According to r2SCAN+D3(BJ), ScOBr (C2/m) has a theoretical bandgap energy of 3.7 eV.